Calculated properties

O16 Sn5 Ti3 in #5 by GGA-PBEsol => energy of mixing from TiO2 and SnO2 in the Pbcn structure 16.00 meV/atom